Computed values

| crystal | symmetry | system | theory | result |
|---|---|---|---|---|
| Mg5CdSe6 | C2/m | - | DFT-HSE06 | computed VBM–CBM gap 2.1 eV |
| Hg8STe7 | Fmm2 | Ag substituting for Hg (site 2 of 4), 1 in 16 | r²SCAN+rVV10 | computed E_LUMO − E_HOMO 0.000 eV |